Simulation summary

Lu substituting for Pt (site 1 of 3) in PtS (space group P42/m) (1 in 16) was studied in PET-OMat-S (machine-learned potential), where its ΔE_sub equals -2.93 eV. Ga3Co2Ti3 (space group P-62m) was studied in PBEsol+DMFT, where its calculated band-gap energy equals 0.00 eV. the Sc2AsSb(110) surface (space group P4/mmm) (11.2 Å thin film) was studied in hybrid DFT (HSE06) (remark: doubtful), where its calculated lowest direct bandgap equals 0.338 eV. Within optPBE-vdW, tantalum at the titanium position in W6Ti (space group R-3m) (substitution level 1/4) is found to have a density of states within about 0.4 eV of the Fermi energy of 0.437 states/eV per atom.